Simulation summary

transition-state theory on HSE06-D3(BJ)//r2SCAN+rVV10 run on a-SiO2 (4.1 OH/nm²), reaction O-H* + Ru(EtCp)2 → O-Ru(EtCp)* + EtCpH (Ru(EtCp)2 = bis(ethylcyclopentadienyl)ruthenium) at a full inhibitor layer of (dimethylamino)dimethyl(3,3,3-trifluoropropyl)silane (bound by SiMe2(C2H4CF3)(NMe2) + H* → SiC5H10F3* + C2H7N; 2.1 per nm²), less one molecule per cell,, 1.45 nm² supercell, gas pressure 10 Pa (remark: not checked against measurements; from a constrained structure, not a true saddle; one patch of a glass that a learned potential made; the slab has a lower form; with estimated vibrations) finished: Arrhenius activation energy of the reaction from the adsorbed state at 250 °C = 2.80 eV, decadic logarithm of the rate coefficient in s⁻¹ for reaction out of the adsorbed state at 250 °C = -15.9, base-10 logarithm of the reverse rate coefficient in s⁻¹ at 250 °C = 2.9, log10 of the fraction of impinging molecules that react at 250 °C = -23.7
transition-state theory on optB88-vdW//r2SCAN+rVV10 run on bare (100) face of TiN, reaction [C4H10N]* + Mo(CO)6 → [C4H10N]Mo(CO)5* + CO at a full inhibitor layer of butylamine (bound by BuNH2 → C4H10N* + ½ H2; 5.6 per nm²), 1.78 nm² supercell, gas pressure 10 Pa (remark: not checked against measurements; from a constrained structure, not a true saddle; its electronic state is in doubt; with estimated vibrations) finished: Arrhenius activation energy of the reaction from the adsorbed state at 250 °C = 3.94 eV, decadic logarithm of the rate coefficient in s⁻¹ for reaction out of the adsorbed state at 250 °C = -27.3